monoclinic Ni3Pd3Sn2 [Pm], using the Ni3Cu3Sn2 cell parameters; DFT (LDA); density of states within about 0.2 eV of the Fermi energy: 0.426 states/eV per atom
Nb2SSeTe2 [P3m1]; rev-vdW-DF2; density of states within about 0.2 eV of the Fermi energy: 1.179 states/eV per atom
cubic Ba2NiCdC6 [Fm-3m]; DFT-PBEsol (remark: doubtful); density of states within about 0.2 eV of the Fermi energy: 0.881 states/eV per atom; largest local magnetic moment (spin contribution): 0.398 Bohr magnetons
orthorhombic Bi3N5 [Imm2]; DFT (r2SCAN); density of states within about 0.2 eV of the Fermi energy: 0.321 states/eV per atom
orthorhombic CrWN2 [Pmm2], +2% [010] uniaxial strain, lateral dimensions fixed; DFT-PBEsol; density of states within about 0.2 eV of the Fermi energy: 0.643 states/eV per atom; average band velocity magnitude at EF: 3.321 10⁵ m/s; strain energy: 7.577 meV per atom; uniaxial stress (tension positive): 13.26 GPa
monoclinic VPtTe4 [P2/m], -2% isotropic strain within the (001) plane; PBE+D3(BJ); density of states within about 0.2 eV of the Fermi energy: 0.534 states/eV per atom; spin polarization around the Fermi energy: 40.06 %; largest local magnetic moment (spin contribution): 1.533 Bohr magnetons; strain energy: 4.305 meV per atom; mean in-plane stress σ∥ (positive = tensile): -1.377 GPa
Pt2Pd3Ge2Si3 [P3m1]; DFT (LDA); density of states within about 0.2 eV of the Fermi energy: 0.384 states/eV per atom
AuTe2Cl [Cmcm], at 2 GPa; WC (remark: doubtful); density of states within about 0.2 eV of the Fermi energy: 0.093 states/eV per atom